{"compound": "bare TiN(100) surface", "system": "surface Ti atom (bonded to 5 N, and to Al of the adsorbate; 0.1 Å below the adsorbate-free surface's top heavy atom) beside the adsorbed product of the step AlMe3 → AlMe2* + Me*, surface coverage 0.86 nm⁻²", "method": "PBEsol ΔSCF on r2SCAN+rVV10 geometries", "remark": "its lab check passed, but had no case like this; the program warned about the relaxation's electronic state; the product may have lower forms", "Ti 2p3/2 binding energy shift relative to the substrate peak [eV]": -0.13}
{"compound": "(0001) surface of β-Si₃N₄ with NH₂ and NH coverages of 6.0 and 6.0 nm⁻²", "system": "Ti atom (bonded to 4 O, and to N of the surface) of intact adsorbed Ti(OMe)4, surface coverage 0.67 nm⁻²", "method": "r2SCAN ΔSCF on r2SCAN+rVV10 geometries", "remark": "not checked against measurements; less sure, as electrons probably drifted into a level that the hole pulls down; less sure for a transition metal in a compound", "core-level Ti 2p3/2 binding-energy shift (relative to Ti bonded to 4 O in gaseous Ti(OMe)4) [eV]": -1.31, "final-state (screening) part of the Ti 2p3/2 shift (relative to Ti bonded to 4 O in gaseous Ti(OMe)4) [eV]": -1.08}
{"compound": "clean anatase TiO₂(101)", "system": "surface Ti atom (bonded to 5 O, and to F of the adsorbate; 0.6 Å below the adsorbate-free surface's top heavy atom) beside reacted ClF3 (split into ClF2 (on O) and F (on Ti)), surface coverage 0.86 nm⁻²", "method": "HSE06 ΔSCF on r2SCAN+rVV10 geometries", "remark": "its lab check passed, but had no case like this; other products may be lower; less sure, as electrons probably drifted into a level that the hole pulls down; less sure for a transition metal in a compound", "Ti 2p3/2 binding energy shift relative to the substrate peak [eV]": 0.39}